First-principles data

PtPd2NiSi4 (Pm), +1.5% biaxial strain in the (001) plane by PBEsol -> DOS near EF (about ±0.2 eV) 0.255 states/eV per atom, strain energy per atom 5.243 meV per atom, direction-averaged in-plane stress σip (positive for tension) 3.889 GPa
IrCo2Ni (P4/mmm, No. 123) by PET-OMat-S (machine-learned potential) (remark: not the ground state) -> formation energy from the elements 0.1 eV atom⁻¹